First-principles data

According to HSE, HfW₄VN₆ in P3m1, trigonal (at the lattice parameters of HfTi₄VN₆) has a computed VBM–CBM gap of 0.0 eV.